Calculations on 6H-SiC in P63mc, no. 186 with PBEsol (remark: doubtful: it includes the strain energy of another functional's geometry) yield an E − E(R3m) of 0.10 meV atom⁻¹.